Computed values

According to r²SCAN+SOC, Ca6Cd2N in Fm-3m, No. 225 has a density of states within about 0.2 eV of the Fermi level of 0.716 states/eV per atom.
At the PBEsol+D3(BJ) level, Cu4CdAl in C2/m, No. 12 (lattice fixed to that of Cu4ZnAl) shows a density of states within about 0.2 eV of the Fermi level of 0.264 states/eV per atom.
At the SCAN+rVV10 level, LaAg2Ga2 in I4/mmm, No. 139 shows a density of states within about 0.2 eV of the Fermi level of 0.502 states/eV per atom.
According to WC, Y5SiSe4 in I4/m has a density of states within about 0.2 eV of the Fermi level of 0.438 states/eV per atom.
According to DFT-r2SCAN, Ag3BiSe4 in I-42m, No. 121 (-2.4% (001) biaxial strain) has a density of states within about 0.2 eV of the Fermi level of 0.520 states/eV per atom, an energy relative to the unstrained cell of 2.967 meV/atom and a mean in-plane stress, positive in tension of -0.670 GPa.
At the r²SCAN+rVV10 level, ZrPt2Se3Te3 in P3m1, No. 156 shows a density of states within about 0.2 eV of the Fermi level of 0.214 states/eV per atom.
At the OFR2 level, Ag5NiSn2 in R3m (on the lattice of Cu5NiSn2) shows a density of states within about 0.2 eV of the Fermi level of 0.263 states/eV per atom.
At the DFT-PBEsol level, Zr4FeAl2O in P-3m1 shows a density of states within about 0.2 eV of the Fermi level of 0.604 states/eV per atom.
According to mBEEF, PtVMoS6 in Cm, No. 8 (under 2 GPa) has a density of states within about 0.2 eV of the Fermi level of 0.333 states/eV per atom.
According to DFT-PBEsol, NiMo5 in Cmmm, No. 65 has a density of states within about 0.2 eV of the Fermi level of 1.256 states/eV per atom, a shear modulus (Hill average) of 70.13 GPa, a Young's modulus (Hill average) of 193.0 GPa, a Poisson's ratio (Hill average) of 0.376, a longitudinal speed of sound in a polycrystal of 5.895 km/s and a transverse speed of sound in a polycrystal of 2.628 km/s.
According to PBEsol+SOC, W5Rh in P4/mmm (on the lattice of Cr5Rh) has a density of states within about 0.2 eV of the Fermi level of 0.744 states/eV per atom.
At the DFT-r2SCAN level, Nb3Ga4 in Immm, No. 71 shows a density of states within about 0.2 eV of the Fermi level of 0.420 states/eV per atom.
According to SCAN+rVV10, TiGe in Cmmm, No. 65 has a density of states within about 0.2 eV of the Fermi level of 0.483 states/eV per atom and a mean Fermi velocity of 4.038 10⁵ m/s.
According to rSCAN, PdCu in R-3m, No. 166 (under 3 GPa) has a density of states within about 0.2 eV of the Fermi level of 0.437 states/eV per atom and a mean Fermi velocity of 6.662 10⁵ m/s.
At the AM05 level, ZrNiAgSi2 in I-4m2, No. 119 shows a density of states within about 0.2 eV of the Fermi level of 0.328 states/eV per atom.
According to TM, AuGaSTe in R3m (on the lattice of InGaSTe) has a density of states within about 0.2 eV of the Fermi level of 0.484 states/eV per atom and a mean Fermi velocity of 4.483 10⁵ m/s.